Calculations on the hexagonal praseodymium bromide (10-10)/trigonal Mg4Ta2O9(0001) interface with r²SCAN+rVV10 yield a work of separation of 0.273 J/m², a shortest distance across of 2.65 Å and an interface dipole of 0.286 eV.
Calculations on a tetragonal barium titanate (110)/rock-salt potassium iodide (110) junction with r²SCAN+rVV10 with HSE06 band edges yield a valence offset (film less substrate) of -0.808 eV and a conduction offset (film less substrate) of -2.23 eV.
With r²SCAN with HSE06 band edges, we obtain for PtTa on amorphous ZrO2 (remark: a learned potential made the glass; doubtful) a hole barrier of 3.74 eV.
Calculations on AgPt on amorphous Al2O3 with r²SCAN with HSE06 band edges (remark: a learned potential made the glass; doubtful) yield a hole barrier of 4.01 eV.